Calculated properties

Q: What does r²SCANh give for Lu3AgSiS7 in P6_3, No. 173?
A: The theoretical band gap is 3.15 eV.